First-principles data

Cd2 Pb4 Se3 Te3 (No. 8), substitutional gallium on the lead site (site 2 of 4), 1/12 substitution
functional: DFT-LDA
substitution energy: 0.6 eV

Ga2 In4 P3 Sb3 (No. 1), neutral indium monovacancy (site 4 of 4), 36-atom cell, μi = μi(pure element)
functional: DFT (PBEsol)
E_form: 1.1 eV

intermetallic Sr2Cu(101) slab (No. 140), 10.3 Å thick
functional: r2SCAN meta-GGA
theoretical band gap: 0.0 eV

intermetallic MgYAuAg, slab model of the (110) surface, ~7 Å thick, outermost Ag replaced by Cu
functional: DFT-LDA
work function φ: 2.9 eV